Calculated properties

Formula & Space group & Functional & Result & measured \\
\hline
KClO4 & Cmcm & DFT (PBE) & magnetization M 0.00 μB per atom & - \\
BaAl2Si2O8 (barium aluminosilicate) & P-3 & DFT (r2SCAN) & formation energy -3.27 eV per atom & BaAl2Si2O8 (phase not stated): formation enthalpy -4222.1 kJ/mol (298 K) \\